DFT results

Q: What does r2SCAN give for an O vacancy near the amorphous Al2O3/β-Ga2O3(-201) interface (1.1 Å into the amorphous Al2O3 from interface 1) (remark: one site in one model; a metastable level in HSE06; a lower structure may be missing; the same calculation in HSE06 missed its lab check)?
A: The transition level above valence band of β-Ga2O3 (+2/+1) is 2.87 eV.